Simulation summary

the gas-phase reaction Cd(OiPr)2 → Cd(OH)(OiPr) + propene was studied in transition-state theory on PBE0-D3(BJ) (remark: not checked against measurements), where its lg(k∞/s⁻¹) at T = 200 °C equals -12.4, its lg(k∞/s⁻¹) at T = 300 °C equals -7.7 and its lg(k∞/s⁻¹) at T = 400 °C equals -4.4. Within transition-state theory on CCSD(T)//ωB97M-V, the gas-phase reaction Zr(nPr)4 → ZrH(nPr)3 + propene (remark: not checked against measurements; the saddle lies below the separated products) is found to have a lg(k∞/s⁻¹) at T = 200 °C of 1.6, a lg(k∞/s⁻¹) at T = 300 °C of 3.5 and a lg(k∞/s⁻¹) at T = 400 °C of 4.9. Within transition-state theory on CCSD(T)//PBE0-D3(BJ), the gas-phase reaction Si(tBu)F3 → SiHF3 + Me2C=CH2 (remark: not checked against measurements) is found to have a lg(k∞/s⁻¹) at T = 200 °C of -26.0, a lg(k∞/s⁻¹) at T = 300 °C of -19.1 and a lg(k∞/s⁻¹) at T = 400 °C of -14.3. Within transition-state theory on CCSD(T)//PBE0-D3(BJ), the gas-phase reaction ZnH(OtBu) → ZnH(OH) + Me2C=CH2 (remark: not checked against measurements) is found to have a lg(k∞/s⁻¹) at T = 200 °C of -14.7, a lg(k∞/s⁻¹) at T = 300 °C of -9.6 and a lg(k∞/s⁻¹) at T = 400 °C of -6.1.